Relaxed structures from a DFT study of Be on Ga's site next to Ca on Ga's site in GaN (P63mc)

They can include metastable forms and reference structures, such as a clean host or a free molecule. Learned potentials proposed many of the starting structures, and made any amorphous part.

A periodic cell (BeCaGa76N78, charge -2), relaxed in HSE06:
156
Lattice="11.1438 -2.7574 5.1846 -1.592 -8.2721 10.3692 6.3679 -5.5148 -10.3692" pbc="T T T"
N 7.947 -6.435 -8.413
Ga 6.354 -7.358 -7.774
N 9.551 -7.353 -5.823
N 12.716 -7.364 -5.798
N 6.375 -7.35 -5.82
N 4.791 -4.575 -5.831
Ga 6.361 -9.195 -5.191
Ga 4.793 -6.408 -5.186
Ga 7.964 -6.433 -5.184
Ga 11.141 -6.431 -5.181
N 6.37 -3.686 -3.253
N 6.371 -9.193 -3.232
N 9.562 -9.196 -3.23
N 12.735 -9.19 -3.224
N 15.907 -9.2 -3.223
N 4.781 -6.43 -3.23
N 7.963 -6.436 -3.23
N 11.143 -6.432 -3.227
N 3.184 -3.675 -3.231
Ga 11.164 -10.153 -2.589
Ga 14.305 -10.156 -2.588
Ga 4.767 -10.112 -2.612
Ga 7.969 -10.113 -2.595
Ga 6.369 -7.354 -2.597
Ga 9.556 -7.359 -2.591
Ga 12.738 -7.358 -2.597
Ga 15.914 -7.358 -2.601
Ga 4.782 -4.589 -2.589
Ga 7.961 -4.585 -2.598
N 6.369 -12.864 -0.634
N 4.77 -10.11 -0.646
N 7.953 -10.107 -0.639
N 11.111 -10.042 -0.635
N 14.364 -10.048 -0.637
N 3.174 -7.369 -0.646
N 6.365 -7.358 -0.641
N 12.75 -7.352 -0.64
N 9.54 -7.338 -0.637
N 4.739 -4.645 -0.639
N 7.955 -4.588 -0.641
N 11.177 -4.643 -0.636
N 3.116 -1.842 -0.64
Ga 11.177 -11.905 -0.058
Ga 14.301 -11.907 -0.058
Ga 4.778 -11.946 0.005
Ga 7.973 -11.95 -0.005
Ga 3.182 -9.195 0.009
Ga 6.362 -9.196 -0.005
Ga 9.533 -9.17 0.004
Ga 12.741 -9.191 -0.014
Ga 4.762 -6.458 -0.002
Ga 11.155 -6.455 0
Ga 7.952 -6.421 -0.004
Ga 14.336 -6.43 -0.003
Ga 3.174 -3.68 -0.006
Ga 6.324 -3.695 -0.012
Ga 9.589 -3.697 -0.012
Ga 1.558 -0.918 0.001
N 11.149 -11.945 1.932
N 14.324 -11.948 1.933
N 6.366 -9.191 1.947
N 12.737 -9.19 1.949
N 1.6 -6.435 1.948
N 4.778 -6.44 1.95
N 7.954 -6.432 1.949
N 9.54 -14.709 1.952
N 4.778 -11.942 1.962
N 7.96 -11.943 1.955
N 3.191 -9.19 1.964
N 9.541 -9.185 1.962
N 11.143 -6.44 1.957
N 3.176 -3.68 1.953
N 6.357 -3.683 1.953
N 9.55 -3.684 1.954
Ga 6.369 -12.868 2.588
Ga 9.564 -12.867 2.571
Ga 12.736 -12.868 2.609
Ga 4.786 -10.103 2.613
Ga 7.95 -10.105 2.607
Ga 11.142 -10.114 2.576
Ga 14.329 -10.118 2.577
Ga 6.369 -7.356 2.6
Ga 12.737 -7.355 2.592
Ga 3.19 -7.349 2.6
Ga 9.543 -7.346 2.598
Ga 1.577 -4.596 2.591
Ga 4.772 -4.601 2.596
Ga 7.953 -4.592 2.592
Ga 11.139 -4.596 2.591
Ga 3.179 -1.839 2.59
Ga 6.37 -1.837 2.605
N 6.374 -12.87 4.536
N 9.556 -12.867 4.534
N 1.602 -10.112 4.538
N 11.142 -10.11 4.534
N 6.376 -7.358 4.535
N 12.722 -7.359 4.547
N 3.215 -7.346 4.545
N 9.541 -7.345 4.544
N 1.597 -4.592 4.547
N 4.775 -4.604 4.548
N 7.949 -4.599 4.547
N 11.122 -4.601 4.546
N 14.344 -15.636 4.575
N 12.731 -12.85 4.576
N 4.797 -10.093 4.564
N 7.949 -10.1 4.561
Ga 12.732 -14.709 5.157
Ga 4.788 -11.937 5.177
Ga 7.963 -11.947 5.175
Ga 11.138 -11.942 5.19
Ga 3.188 -9.183 5.178
Ga 9.554 -9.183 5.175
Ga 12.732 -9.197 5.179
Ga 1.634 -6.431 5.195
Ga 4.809 -6.443 5.229
Ga 7.939 -6.439 5.227
Ga 11.13 -6.437 5.19
Ga 3.191 -3.679 5.188
Ga 6.36 -3.683 5.196
Ga 9.535 -3.685 5.195
Ga 6.374 -9.156 5.286
N 12.735 -14.705 7.129
N 7.961 -11.96 7.114
N 11.14 -11.943 7.144
N 3.163 -9.181 7.114
N 9.576 -9.181 7.112
N 1.621 -6.435 7.148
N 11.124 -6.438 7.144
N 6.371 -9.105 7.236
N 4.857 -6.464 7.153
N 7.885 -6.465 7.15
Ga 9.546 -12.863 7.784
Ga 12.735 -12.87 7.77
Ga 1.593 -10.102 7.777
Ga 4.766 -10.095 7.757
Ga 7.975 -10.097 7.756
Ga 11.145 -10.101 7.783
Ga 0.018 -7.35 7.775
Ga 3.256 -7.348 7.772
Ga 9.485 -7.349 7.769
Be 6.371 -7.219 7.803
N 6.37 -7.036 9.5
N 4.536 -10.243 9.642
N 8.203 -10.245 9.642
N 11.218 -10.11 9.733
N 3.189 -7.352 9.733
N 9.552 -7.354 9.731
Ca 6.37 -9.125 10.215
Ga 11.152 -11.949 10.361
Ga 3.135 -9.21 10.353
Ga 9.604 -9.211 10.355
N 11.138 -11.948 12.319
N 9.567 -9.196 12.324
N 6.368 -9.19 12.498
Ga 7.958 -10.109 12.975

A periodic cell (BeCaGa76N78, charge -1, net moment 1 μB), relaxed in HSE06:
156
Lattice="11.1438 -2.7574 5.1846 -1.592 -8.2721 10.3692 6.3679 -5.5148 -10.3692" pbc="T T T"
N 7.955 -6.432 -8.414
Ga 6.371 -7.353 -7.775
N 6.374 -7.362 -5.812
N 12.749 -7.354 -5.822
N 9.558 -7.349 -5.832
N 4.778 -4.591 -5.846
Ga 6.366 -9.193 -5.151
Ga 4.78 -6.424 -5.202
Ga 7.968 -6.423 -5.203
Ga 11.153 -6.438 -5.187
N 9.567 -9.183 -3.253
N 4.76 -6.423 -3.253
N 7.973 -6.428 -3.255
N 6.348 -9.206 -3.157
N 12.74 -9.191 -3.234
N 15.925 -9.193 -3.228
N 11.147 -6.434 -3.231
N 3.179 -3.669 -3.235
N 6.366 -3.686 -3.224
Ga 4.717 -10.171 -2.668
Ga 8.008 -10.142 -2.597
Ga 11.149 -10.107 -2.587
Ga 14.333 -10.103 -2.598
Ga 9.551 -7.354 -2.594
Ga 12.742 -7.353 -2.595
Ga 6.366 -7.305 -2.594
Ga 15.952 -7.332 -2.637
Ga 4.766 -4.59 -2.588
Ga 7.962 -4.599 -2.585
N 4.418 -10.455 -0.727
N 8.16 -10.227 -0.709
N 6.362 -7.16 -0.699
N 6.267 -12.799 -0.596
N 11.196 -10.111 -0.637
N 14.341 -10.109 -0.646
N 3.197 -7.38 -0.637
N 9.555 -7.354 -0.638
N 12.741 -7.35 -0.638
N 4.744 -4.551 -0.636
N 7.982 -4.566 -0.634
N 11.146 -4.592 -0.634
N 3.159 -1.814 -0.633
Ca 6.251 -9.311 -0.096
Be 4.736 -12.056 0.026
Ga 7.95 -11.982 -0.011
Ga 11.132 -11.952 -0.013
Ga 14.316 -11.946 -0.022
Ga 9.584 -9.211 -0.006
Ga 12.758 -9.188 0.002
Ga 4.779 -6.392 -0.003
Ga 7.957 -6.413 -0.004
Ga 11.142 -6.435 -0.001
Ga 14.334 -6.432 -0.008
Ga 6.37 -3.681 -0.005
Ga 3.161 -3.648 0.005
Ga 1.564 -0.861 -0.003
N 4.771 -11.947 1.835
N 11.131 -11.949 1.946
N 14.301 -11.948 1.932
N 9.556 -14.714 1.954
N 7.958 -11.951 1.953
N 3.176 -9.194 1.954
N 9.557 -9.191 1.958
N 12.74 -9.192 1.96
N 1.596 -6.434 1.953
N 4.773 -6.428 1.956
N 7.959 -6.43 1.96
N 11.143 -6.434 1.955
N 3.176 -3.673 1.961
N 6.368 -3.679 1.953
N 9.553 -3.672 1.961
N 6.358 -9.195 2.138
Ga 6.333 -12.842 2.543
Ga 9.537 -12.87 2.584
Ga 12.712 -12.873 2.579
Ga 4.773 -10.153 2.596
Ga 7.956 -10.11 2.61
Ga 11.142 -10.111 2.59
Ga 14.333 -10.115 2.586
Ga 3.192 -7.355 2.591
Ga 6.366 -7.359 2.614
Ga 9.547 -7.355 2.589
Ga 12.735 -7.351 2.59
Ga 1.588 -4.595 2.6
Ga 4.774 -4.593 2.59
Ga 7.964 -4.596 2.595
Ga 11.142 -4.595 2.596
Ga 3.179 -1.829 2.586
Ga 6.373 -1.842 2.593
N 6.355 -12.861 4.522
N 9.534 -12.875 4.541
N 12.673 -12.88 4.533
N 1.586 -10.106 4.547
N 11.146 -10.11 4.548
N 3.186 -7.355 4.546
N 9.551 -7.35 4.549
N 12.733 -7.357 4.546
N 4.778 -4.592 4.543
N 11.145 -4.599 4.547
N 14.396 -15.592 4.577
N 4.755 -10.127 4.564
N 7.977 -10.118 4.574
N 6.368 -7.328 4.578
N 1.587 -4.597 4.561
N 7.973 -4.582 4.551
Ga 12.772 -14.72 5.18
Ga 4.77 -11.957 5.189
Ga 7.945 -11.956 5.179
Ga 14.23 -11.974 5.2
Ga 11.107 -11.95 5.183
Ga 3.181 -9.195 5.189
Ga 6.362 -9.192 5.151
Ga 9.554 -9.187 5.19
Ga 12.742 -9.195 5.182
Ga 1.588 -6.446 5.185
Ga 4.772 -6.427 5.194
Ga 7.965 -6.423 5.193
Ga 11.142 -6.43 5.185
Ga 3.189 -3.67 5.174
Ga 6.374 -3.676 5.182
Ga 9.573 -3.651 5.186
N 12.734 -14.704 7.136
N 7.958 -11.954 7.135
N 11.136 -11.95 7.135
N 3.18 -9.198 7.142
N 6.362 -9.193 7.123
N 9.555 -9.187 7.145
N 1.578 -6.461 7.127
N 4.764 -6.432 7.147
N 7.961 -6.432 7.149
N 11.144 -6.435 7.141
Ga 9.547 -12.869 7.78
Ga 12.727 -12.872 7.78
Ga 1.582 -10.103 7.783
Ga 4.776 -10.114 7.772
Ga 7.952 -10.112 7.759
Ga 11.147 -10.113 7.768
Ga 3.173 -7.361 7.785
Ga 6.361 -7.358 7.767
Ga -0.027 -7.34 7.827
Ga 9.555 -7.349 7.782
N 4.782 -10.118 9.728
N 7.96 -10.106 9.711
N 11.148 -10.117 9.714
N 3.191 -7.395 9.733
N 6.364 -7.36 9.724
N 9.556 -7.35 9.741
Ga 9.553 -9.205 10.338
Ga 7.967 -11.933 10.376
Ga 11.142 -11.944 10.38
Ga 3.187 -9.21 10.368
Ga 6.372 -9.197 10.368
N 11.137 -11.939 12.333
N 6.376 -9.199 12.326
N 9.544 -9.225 12.27
Ga 7.976 -10.11 13.001

A periodic cell (BeCaGa76N78), relaxed in HSE06:
156
Lattice="11.1438 -2.7574 5.1846 -1.592 -8.2721 10.3692 6.3679 -5.5148 -10.3692" pbc="T T T"
N 7.98 -6.425 -8.43
Ga 6.375 -7.335 -7.788
N 9.547 -7.359 -5.823
N 12.706 -7.35 -5.825
N 6.373 -7.347 -5.832
N 4.769 -4.61 -5.81
Ga 6.389 -9.181 -5.185
Ga 9.547 -9.193 -5.176
Ga 4.783 -6.436 -5.183
Ga 7.964 -6.429 -5.18
Ga 11.133 -6.426 -5.194
N 6.396 -9.183 -3.242
N 9.544 -9.19 -3.216
N 12.728 -9.199 -3.229
N 15.918 -9.196 -3.231
N 4.78 -6.455 -3.23
N 7.965 -6.426 -3.228
N 11.138 -6.431 -3.237
N 3.185 -3.714 -3.246
N 6.367 -3.675 -3.24
Ga 4.795 -10.063 -2.581
Ga 11.131 -10.109 -2.606
Ga 14.33 -10.106 -2.597
Ga 6.382 -7.354 -2.585
Ga 9.55 -7.348 -2.587
Ga 12.735 -7.349 -2.608
Ga 15.942 -7.344 -2.594
Ga 4.787 -4.614 -2.603
Ga 7.96 -4.585 -2.599
Ga 7.96 -10.123 -2.546
N 4.795 -9.923 -0.69
N 3.207 -2.005 -0.664
N 7.956 -10.189 -0.586
N 11.132 -10.087 -0.641
N 14.321 -10.112 -0.639
N 9.551 -7.354 -0.631
N 3.166 -7.327 -0.635
N 6.407 -7.325 -0.637
N 12.729 -7.343 -0.649
N 4.801 -4.629 -0.648
N 7.96 -4.564 -0.642
N 11.142 -4.597 -0.644
Ca 5.092 -12.06 -0.143
Ga 14.363 -11.944 -0.001
Ga 3.201 -9.182 -0.004
Ga 6.392 -9.163 0.005
Ga 9.505 -9.196 0.014
Ga 12.757 -9.151 0.002
Ga 4.793 -6.459 -0.005
Ga 7.969 -6.405 0.005
Ga 11.139 -6.432 0.003
Ga 14.334 -6.441 -0.012
Ga 3.196 -3.778 0.005
Ga 6.357 -3.664 -0.002
Ga 1.733 -1.009 0
Be 8.021 -11.77 0.131
Ga 11.381 -11.778 0.112
N 9.542 -14.699 1.935
N 14.317 -11.953 1.936
N 7.961 -11.906 1.863
N 12.73 -9.201 1.95
N 9.558 -3.688 1.939
N 11.142 -11.945 1.963
N 3.185 -9.193 1.952
N 6.368 -9.173 1.966
N 9.552 -9.175 1.965
N 1.586 -6.435 1.959
N 4.78 -6.434 1.953
N 7.959 -6.424 1.96
N 11.149 -6.427 1.96
N 3.192 -3.69 1.955
N 6.365 -3.668 1.955
N 4.798 -11.955 2.093
Ga 9.498 -12.851 2.549
Ga 12.753 -12.887 2.618
Ga 6.405 -12.839 2.604
Ga 4.781 -10.121 2.596
Ga 7.951 -10.111 2.581
Ga 11.129 -10.082 2.617
Ga 14.329 -10.115 2.603
Ga 3.19 -7.361 2.577
Ga 12.733 -7.36 2.595
Ga 6.368 -7.349 2.604
Ga 9.549 -7.337 2.596
Ga 1.59 -4.588 2.575
Ga 4.781 -4.605 2.603
Ga 7.962 -4.589 2.597
Ga 11.155 -4.581 2.583
Ga 3.188 -1.85 2.6
Ga 6.36 -1.83 2.595
N 14.219 -15.698 4.502
N 9.545 -12.862 4.517
N 1.596 -10.12 4.53
N 7.961 -10.101 4.547
N 3.186 -7.359 4.529
N 12.714 -7.372 4.547
N 1.595 -4.576 4.515
N 11.193 -4.531 4.544
N 6.397 -12.87 4.564
N 12.737 -12.867 4.551
N 4.778 -10.099 4.565
N 11.131 -10.115 4.554
N 6.358 -7.352 4.569
N 9.557 -7.333 4.552
N 4.771 -4.607 4.564
N 7.949 -4.62 4.55
Ga 1.598 -6.414 5.109
Ga 12.742 -14.725 5.177
Ga 4.781 -11.951 5.156
Ga 11.139 -11.96 5.176
Ga 7.971 -11.937 5.192
Ga 3.182 -9.197 5.169
Ga 6.366 -9.195 5.189
Ga 9.546 -9.18 5.184
Ga 12.72 -9.2 5.192
Ga 4.759 -6.445 5.199
Ga 7.952 -6.439 5.193
Ga 11.151 -6.408 5.179
Ga 6.368 -3.674 5.179
Ga 9.532 -3.673 5.182
N 1.614 -6.38 7.023
N 12.735 -14.715 7.136
N 11.141 -11.953 7.131
N 7.967 -11.935 7.148
N 3.169 -9.202 7.125
N 9.55 -9.183 7.139
N 11.141 -6.42 7.131
N 6.368 -9.192 7.153
N 4.729 -6.457 7.192
N 7.95 -6.439 7.154
Ga 0.145 -7.382 7.683
Ga 3.088 -7.364 7.743
Ga 9.552 -12.869 7.773
Ga 12.742 -12.876 7.757
Ga 1.603 -10.164 7.76
Ga 4.765 -10.11 7.761
Ga 7.966 -10.101 7.79
Ga 11.136 -10.115 7.768
Ga 6.352 -7.356 7.764
Ga 9.556 -7.35 7.779
N 0.846 -7.525 9.608
N 2.407 -7.519 9.616
N 4.738 -10.065 9.724
N 11.136 -10.116 9.726
N 6.346 -7.351 9.728
N 9.563 -7.363 9.745
N 7.962 -10.087 9.754
Ga 11.152 -11.964 10.342
Ga 7.964 -11.941 10.365
Ga 3.089 -9.239 10.361
Ga 6.349 -9.198 10.377
Ga 9.568 -9.198 10.415
N 11.17 -11.975 12.297
N 6.364 -9.188 12.313
N 9.61 -9.215 12.42
Ga 7.942 -10.133 12.977

A periodic cell (BeCaGa76N78, charge +1, net moment 1 μB), relaxed in HSE06:
156
Lattice="11.1438 -2.7574 5.1846 -1.592 -8.2721 10.3692 6.3679 -5.5148 -10.3692" pbc="T T T"
N 7.98 -6.432 -8.419
Ga 6.364 -7.342 -7.779
N 9.548 -7.359 -5.816
N 6.373 -7.346 -5.828
N 12.706 -7.35 -5.823
N 4.773 -4.608 -5.813
Ga 6.392 -9.18 -5.186
Ga 9.55 -9.193 -5.175
Ga 4.784 -6.434 -5.182
Ga 7.964 -6.429 -5.179
Ga 11.134 -6.426 -5.192
N 6.396 -9.182 -3.241
N 9.545 -9.189 -3.213
N 12.73 -9.196 -3.23
N 15.919 -9.196 -3.231
N 4.779 -6.454 -3.231
N 7.965 -6.424 -3.229
N 11.139 -6.43 -3.237
N 3.185 -3.713 -3.247
N 6.366 -3.673 -3.24
Ga 4.792 -10.056 -2.582
Ga 7.96 -10.111 -2.559
Ga 11.138 -10.101 -2.606
Ga 14.33 -10.105 -2.598
Ga 6.381 -7.35 -2.587
Ga 9.551 -7.344 -2.59
Ga 12.737 -7.347 -2.609
Ga 15.943 -7.345 -2.595
Ga 4.788 -4.615 -2.604
Ga 7.96 -4.585 -2.6
N 4.799 -9.943 -0.688
N 12.731 -7.339 -0.65
N 3.199 -2.022 -0.66
N 7.963 -10.203 -0.588
N 11.136 -10.087 -0.641
N 14.324 -10.111 -0.64
N 9.551 -7.355 -0.633
N 3.169 -7.334 -0.634
N 6.41 -7.333 -0.639
N 4.804 -4.635 -0.649
N 7.961 -4.567 -0.644
N 11.141 -4.597 -0.643
Ca 5.078 -12.086 -0.16
Ga 14.38 -11.941 -0.003
Ga 3.203 -9.188 -0.003
Ga 6.381 -9.16 0.01
Ga 9.521 -9.184 0.019
Ga 12.767 -9.141 0.001
Ga 4.795 -6.464 -0.005
Ga 7.969 -6.407 0.004
Ga 11.14 -6.432 0.002
Ga 14.337 -6.442 -0.014
Ga 3.196 -3.802 0.007
Ga 6.361 -3.675 -0.001
Ga 1.705 -1.089 0.038
Ga 11.452 -11.755 0.126
Be 8.046 -11.658 0.194
N 7.966 -11.902 1.835
N 9.539 -14.702 1.943
N 14.316 -11.951 1.935
N 12.73 -9.202 1.948
N 9.556 -3.689 1.937
N 11.145 -11.945 1.961
N 3.187 -9.196 1.953
N 6.37 -9.177 1.965
N 9.553 -9.178 1.964
N 1.586 -6.438 1.963
N 4.781 -6.437 1.953
N 7.959 -6.426 1.958
N 11.15 -6.428 1.959
N 3.193 -3.692 1.954
N 6.364 -3.669 1.953
N 4.803 -11.957 2.077
Ga 9.511 -12.856 2.553
Ga 12.759 -12.89 2.623
Ga 6.395 -12.845 2.605
Ga 4.78 -10.125 2.594
Ga 7.952 -10.099 2.591
Ga 11.132 -10.079 2.622
Ga 14.33 -10.113 2.604
Ga 3.192 -7.364 2.574
Ga 12.733 -7.362 2.595
Ga 6.369 -7.35 2.603
Ga 9.548 -7.336 2.595
Ga 1.589 -4.59 2.572
Ga 4.782 -4.607 2.602
Ga 7.959 -4.593 2.596
Ga 11.146 -4.586 2.581
Ga 3.187 -1.861 2.616
Ga 6.365 -1.835 2.602
N 14.214 -15.703 4.498
N 9.544 -12.861 4.51
N 1.596 -10.119 4.533
N 7.959 -10.106 4.545
N 3.188 -7.358 4.533
N 12.712 -7.381 4.546
N 9.553 -7.34 4.549
N 1.598 -4.571 4.511
N 7.946 -4.623 4.548
N 11.18 -4.543 4.542
N 6.4 -12.87 4.556
N 12.738 -12.87 4.553
N 4.776 -10.101 4.565
N 11.13 -10.119 4.555
N 6.36 -7.356 4.566
N 4.772 -4.604 4.563
Ga 1.599 -6.406 5.084
Ga 12.741 -14.726 5.18
Ga 4.782 -11.952 5.157
Ga 11.141 -11.962 5.177
Ga 7.971 -11.939 5.194
Ga 3.182 -9.198 5.164
Ga 6.364 -9.196 5.188
Ga 9.545 -9.184 5.186
Ga 12.722 -9.209 5.194
Ga 4.768 -6.441 5.187
Ga 7.951 -6.441 5.191
Ga 11.143 -6.426 5.179
Ga 6.368 -3.674 5.179
Ga 9.521 -3.678 5.184
N 1.607 -6.368 7.011
N 12.738 -14.715 7.136
N 11.141 -11.955 7.132
N 7.966 -11.937 7.146
N 3.164 -9.195 7.139
N 9.548 -9.185 7.139
N 11.141 -6.422 7.129
N 6.365 -9.191 7.151
N 4.736 -6.45 7.188
N 7.951 -6.437 7.151
Ga 0.109 -7.359 7.583
Ga 3.097 -7.343 7.67
Ga 9.551 -12.869 7.772
Ga 12.743 -12.877 7.756
Ga 1.598 -10.17 7.759
Ga 4.768 -10.11 7.761
Ga 7.963 -10.103 7.785
Ga 11.134 -10.118 7.765
Ga 6.36 -7.357 7.761
Ga 9.556 -7.351 7.773
N 0.898 -7.612 9.553
N 2.274 -7.598 9.567
N 4.736 -10.065 9.725
N 7.956 -10.091 9.748
N 11.133 -10.116 9.73
N 6.367 -7.354 9.723
N 9.571 -7.36 9.739
Ga 11.15 -11.969 10.333
Ga 7.962 -11.943 10.363
Ga 3.091 -9.301 10.393
Ga 6.35 -9.197 10.378
Ga 9.554 -9.192 10.392
N 11.167 -11.971 12.306
N 6.359 -9.187 12.311
N 9.589 -9.205 12.405
Ga 7.929 -10.138 12.973

A periodic cell (BeCaGa76N78), relaxed in HSE06:
156
Lattice="11.1438 -2.7574 5.1846 -1.592 -8.2721 10.3692 6.3679 -5.5148 -10.3692" pbc="T T T"
N 7.98 -6.427 -8.432
Ga 6.374 -7.337 -7.79
N 9.546 -7.362 -5.825
N 12.706 -7.352 -5.827
N 6.372 -7.349 -5.834
N 4.769 -4.612 -5.813
Ga 6.388 -9.184 -5.188
Ga 4.782 -6.439 -5.185
Ga 7.964 -6.432 -5.183
Ga 11.132 -6.428 -5.196
N 6.396 -9.186 -3.245
N 9.544 -9.192 -3.219
N 12.728 -9.201 -3.232
N 15.917 -9.198 -3.233
N 4.779 -6.457 -3.233
N 7.965 -6.428 -3.23
N 11.138 -6.434 -3.239
N 3.184 -3.717 -3.249
N 6.366 -3.678 -3.242
Ga 4.794 -10.065 -2.584
Ga 11.131 -10.112 -2.608
Ga 14.329 -10.108 -2.599
Ga 6.381 -7.356 -2.587
Ga 9.55 -7.351 -2.59
Ga 12.734 -7.352 -2.61
Ga 15.941 -7.347 -2.596
Ga 4.786 -4.617 -2.606
Ga 7.96 -4.588 -2.602
Ga 7.959 -10.125 -2.548
N 4.794 -9.926 -0.693
N 12.728 -7.346 -0.651
N 4.8 -4.631 -0.65
N 3.207 -2.008 -0.667
N 7.956 -10.192 -0.588
N 11.131 -10.09 -0.643
N 14.321 -10.115 -0.641
N 9.55 -7.356 -0.633
N 3.165 -7.329 -0.637
N 6.407 -7.327 -0.64
N 7.96 -4.566 -0.645
N 11.141 -4.599 -0.647
Ca 5.091 -12.063 -0.145
Ga 14.362 -11.946 -0.004
Ga 3.2 -9.184 -0.007
Ga 6.391 -9.165 0.002
Ga 9.505 -9.198 0.012
Ga 12.756 -9.154 -0.001
Ga 4.793 -6.461 -0.007
Ga 7.968 -6.407 0.002
Ga 11.138 -6.434 0.001
Ga 14.334 -6.444 -0.015
Ga 3.196 -3.78 0.003
Ga 6.356 -3.667 -0.005
Ga 1.733 -1.011 -0.002
Be 8.02 -11.772 0.128
Ga 11.38 -11.781 0.11
N 9.542 -14.702 1.933
N 14.316 -11.956 1.934
N 7.96 -11.908 1.861
N 3.184 -9.195 1.949
N 12.729 -9.203 1.948
N 9.558 -3.69 1.936
N 11.141 -11.947 1.961
N 6.368 -9.175 1.964
N 9.552 -9.177 1.963
N 1.585 -6.438 1.957
N 4.78 -6.437 1.95
N 7.958 -6.426 1.958
N 11.149 -6.429 1.957
N 3.192 -3.692 1.952
N 6.364 -3.671 1.952
N 4.797 -11.957 2.09
Ga 9.497 -12.853 2.547
Ga 12.752 -12.889 2.616
Ga 6.404 -12.841 2.601
Ga 4.78 -10.124 2.594
Ga 7.951 -10.113 2.578
Ga 11.129 -10.084 2.615
Ga 14.328 -10.117 2.601
Ga 3.19 -7.363 2.574
Ga 6.367 -7.352 2.602
Ga 12.733 -7.362 2.592
Ga 9.548 -7.339 2.593
Ga 1.589 -4.591 2.573
Ga 4.78 -4.607 2.601
Ga 7.961 -4.591 2.595
Ga 11.155 -4.584 2.58
Ga 3.187 -1.853 2.598
Ga 6.36 -1.832 2.593
N 14.218 -15.701 4.5
N 9.545 -12.865 4.514
N 12.736 -12.87 4.549
N 1.595 -10.123 4.528
N 7.96 -10.104 4.544
N 3.186 -7.361 4.526
N 12.714 -7.375 4.544
N 9.557 -7.335 4.549
N 1.594 -4.579 4.512
N 7.949 -4.623 4.548
N 11.192 -4.534 4.541
N 6.397 -12.873 4.562
N 4.777 -10.101 4.563
N 11.13 -10.118 4.551
N 6.358 -7.355 4.566
N 4.771 -4.609 4.562
Ga 1.598 -6.416 5.106
Ga 12.742 -14.728 5.175
Ga 4.78 -11.953 5.153
Ga 11.138 -11.963 5.173
Ga 7.97 -11.939 5.19
Ga 3.181 -9.199 5.167
Ga 6.366 -9.197 5.187
Ga 9.545 -9.182 5.182
Ga 12.72 -9.202 5.189
Ga 4.758 -6.447 5.197
Ga 7.951 -6.442 5.191
Ga 11.15 -6.41 5.177
Ga 3.179 -3.68 5.19
Ga 6.367 -3.676 5.176
Ga 9.531 -3.676 5.179
N 1.613 -6.382 7.021
N 12.734 -14.717 7.134
N 11.14 -11.955 7.129
N 7.966 -11.937 7.146
N 3.168 -9.205 7.123
N 9.55 -9.185 7.137
N 11.14 -6.423 7.129
N 6.367 -9.194 7.15
N 4.728 -6.46 7.189
N 7.949 -6.441 7.152
Ga 0.145 -7.384 7.681
Ga 3.088 -7.366 7.74
Ga 9.551 -12.871 7.77
Ga 12.742 -12.878 7.754
Ga 1.602 -10.166 7.758
Ga 4.765 -10.112 7.758
Ga 7.965 -10.103 7.788
Ga 11.135 -10.118 7.766
Ga 6.351 -7.359 7.762
Ga 9.556 -7.353 7.777
N 0.845 -7.527 9.606
N 2.406 -7.522 9.614
N 4.738 -10.067 9.722
N 11.136 -10.118 9.723
N 6.346 -7.354 9.725
N 9.563 -7.365 9.743
N 7.962 -10.09 9.751
Ga 11.151 -11.967 10.339
Ga 7.963 -11.944 10.362
Ga 3.088 -9.242 10.358
Ga 6.348 -9.2 10.375
Ga 9.567 -9.2 10.412
N 11.17 -11.978 12.294
N 6.363 -9.19 12.31
N 9.609 -9.217 12.417
Ga 7.941 -10.135 12.975
